Task: estimate the r2SCAN+rVV10 on rescaled r2SCAN geometries result for interstitial Br in TiAlN₂ (I4₁/amd, tetragonal) (lowest-energy site, Br referenced to gas-phase Br₂) (remark: not checked against measurements; the small cell strains the interstitial, raising its energy).
Answer: solution energy without ZPE correction 9.89 eV and solution energy with zero-point vibrational energy (ZPVE) evaluated at the r2SCAN level 9.93 eV